dimer-reconstructed Si(100)-(2×1) surface with each dimer atom capped by one F, etch step F2(g) → F (on a further Si and a further Si) + F (on its neighbour Si), with the surface's Si-Si parted (the first reaction of F2 near the Si-Si dimer bond of (*Si)2(*SiF)SiF), surface unit cell of 1.18 nm² by r2SCAN+rVV10 (remark: this method missed its lab check on barriers; another bond may react more easily; no saddle was found; the barrier from the intact adsorbed state is unknown) → activation energy referenced to the starting configuration of the path 0.00 eV
alpha-cristobalite SiO2 (101) surface, single silanol coverage 4.9 /nm², reaction O-Si(nPr)Cl2* + H → O-Si(nPr)Cl* + HCl (ligand's removal by a hydrogen atom; following O-H* + Si(nPr)Cl3 → O-Si(nPr)Cl2* + HCl; the grafted Si is bonded to one O of the surface), surface cell area 1.63 nm² by ωB97M-V//r2SCAN+rVV10 (remark: not checked against measurements) → activation barrier relative to the adsorbed state 0.95 eV, relative energy of the transition state (zero = separated reactants) 0.98 eV, Eb,rev referenced to the adsorbed products 0.71 eV, max(Ej − Ei) over all states i and later states j of the reaction path, including the desorbed state 0.98 eV
NH2/NH-terminated β-Si3N4(0001) (6.0 NH2 nm⁻², 6.0 NH nm⁻²), reaction N-H* + Ti(NMe2)4 → N-Ti(NMe2)3* + HNMe2 (first ligand exchange), surface cell area 1.50 nm² by rev-vdW-DF2//r2SCAN+rVV10 (remark: r2SCAN+rVV10 missed its lab check on barriers) → activation barrier relative to the adsorbed state 1.23 eV, relative energy of the transition state (zero = separated reactants) 0.51 eV, Eb,rev referenced to the adsorbed products 0.39 eV